Relaxed structures from a DFT study of the gas-phase protolysis NiCp(NO) + N2H4 → Ni(NH2NH)(NO) + CpH

They can include metastable forms and fragments. Learned potentials proposed many of the starting structures.

A free molecule (3 H, 3 N, 1 Ni and 1 O atoms, singlet), relaxed in ωB97X-D3(BJ):
8
pbc="F F F"
Ni 0.013 0.014 0.831
N -0.81 0.684 -0.612
H -1.162 1.393 -1.238
N 0.015 -0.309 -1.227
H 0.757 0.053 -1.817
H -0.506 -1.032 -1.714
N 0.614 -0.281 2.366
O 1.078 -0.523 3.411
